r2SCAN predicts that CmIr2 (Fd-3m) has a bulk modulus of 208 GPa.
r2SCAN predicts that Ca1 Ge1 P1 (P4/nmm) has a bulk modulus of 53 GPa.
r2SCAN predicts that KOsF6 (R-3) has a bulk modulus of 20 GPa.
r2SCAN predicts that Au5 Pt1 (C2/m) has a bulk modulus of 169 GPa.
r2SCAN gives Ga9 Rh2 (P2_1/c) a bulk modulus of 99 GPa.
r2SCAN gives Y2IrIn8 (P4/mmm) a bulk modulus of 73 GPa.
r2SCAN predicts that Ni3Pt (Pmmm) has a bulk modulus of 223 GPa.
r2SCAN gives Zr5Ta (Cm) a bulk modulus of 101 GPa.
r2SCAN gives Ho2CoIn8 (P4/mmm) a bulk modulus of 67 GPa.
r2SCAN predicts that NiBi (Cmcm) has a bulk modulus of 97 GPa.
In the lab, Rh (fcc, Fm-3m) shows a bulk modulus of 276 GPa. r2SCAN gives hcp Rh (P6_3/mmc) a bulk modulus of 281 GPa.
r2SCAN predicts that Au2 Ho1 In1 (Fm-3m) has a bulk modulus of 106 GPa.